B3AlP3Sb in Amm2 by DFT-PBEsol => density of states within about 0.2 eV of the Fermi level 0.167 states/eV per atom
Ta in Im-3m by DFT-PBEsol => density of states within about 0.2 eV of the Fermi level 1.355 states/eV per atom, mean Fermi velocity 5.899 10⁵ m/s
BaCu2As2 in C2/m by DFT-PBEsol => density of states within about 0.2 eV of the Fermi level 0.446 states/eV per atom
N5 Nb3 Ta2 in P-6m2, -0.8% equibiaxial strain in (0001) by DFT (LDA) => density of states within about 0.2 eV of the Fermi level 0.082 states/eV per atom
Ag2 I3 in R-3c, under 3 GPa by DFT-PBEsol => density of states within about 0.2 eV of the Fermi level 0.893 states/eV per atom
Hf1 Mo1 Se4 in P2/m, cell parameters taken from HfVSe4 by DFT-PBE (remark: doubtful: the cells may be in different spin or electronic states, so their differences needn't come from the stated change) => density of states within about 0.2 eV of the Fermi level 0.600 states/eV per atom
Ge1 Ir3 Pt1 Si3 in Pm by r²SCAN+rVV10 => density of states within about 0.2 eV of the Fermi level 0.218 states/eV per atom
Nb1 Ru1 in P-6m2 by DFT (r2SCAN) => density of states within about 0.2 eV of the Fermi level 1.140 states/eV per atom, mean Fermi velocity 4.207 10⁵ m/s